TaMoN in P4/nmm
functional: LDA
density of states within about 0.4 eV of the Fermi level: 0.288 states/eV per atom

ordered AlP0.25As0.25Sb0.5 in Pmm2, substitutional Se on the As site (Se_As), 1 in every 4 substituted
functional: r²SCAN
computed widest gap near the Fermi level: 0.924 eV
computed gap between filled and empty levels: 0.000 eV

ZrPd3 in I4/mmm, neutral Pd-on-Zr antisite (Pd_Zr), 32-atom supercell
functional: LDA
density of states within about 0.4 eV of the Fermi level: 0.526 states/eV per atom

ordered Ge0.5Si0.5O2(001) in P21/c, t_film = 9.4 Å
functional: HSE06@PBE
computed smallest direct gap: 4.574 eV

Pb3Sn2Se4Te(11-20) in R3m, t_film = 4.3 Å
functional: GGA-PBEsol
surface energy: 0.25 J/m²

SrAu2ZnSn in I-4m2, Cu substituting for Zn, 1 in 5
functional: r²SCAN+rVV10
density of states within about 0.4 eV of the Fermi level: 0.421 states/eV per atom

Pt3Ge2 in Cmcm, substitutional Sn on the Ge site (Sn_Ge) (7-fold site), 1 in every 12 substituted
functional: HSE
density of states within about 0.4 eV of the Fermi level: 0.312 states/eV per atom

AuCu3Sn2Bi2 in P3m1
functional: r²SCAN
lattice constant a: 4.319 Å
lattice constant c: 10.44 Å

Ta3FeCo7Sn in R3m
functional: PET-OMat-S (machine-learned potential)
elastic Debye temperature: 365.1 K

Sc8C2O(110) in C2/m, t_film = 16.8 Å
functional: r²SCAN
density of states within about 0.2 eV of the Fermi level: 1.117 states/eV per atom

K2Mo3As3 in P-6m2, Ta substituting for Mo (site 2 of 2), 1 in 12
functional: GGA-PBEsol
density of states within about 0.4 eV of the Fermi level: 0.507 states/eV per atom

Zn2PN3 in Cmc21, substitutional Se on the N site (Se_N) (next to 1 P), 1 in every 18 substituted
functional: HSE
lattice constant a: 9.516 Å
lattice constant b: 5.521 Å
lattice constant c: 5.012 Å
mean distance from the doped site to its nearest neighbour: 2.320 Å
change in volume per atom: 4.702 %

CrP2(100) in C2/m, t_film = 3.5 Å
functional: PET-MAD-S 1.6 (machine-learned potential)
surface energy: 1.37 J/m²

ordered Ba0.75Sr0.25(100) in C2/m, t_film = 15.3 Å
functional: r²SCAN
surface energy: 0.32 J/m²

Ca2TeO5 in C2/c, neutral Te-on-Ca antisite (Te_Ca), pure-element reservoirs, 32-atom supercell
functional: r²SCAN
defect formation energy: 6.82 eV

Sr3ZrFe2O9 in P-3m1, Mn substituting for Fe, 1 in 6
functional: HSE
net spin moment of the cell: 23 μB
largest spin moment on one atom: 3.904 μB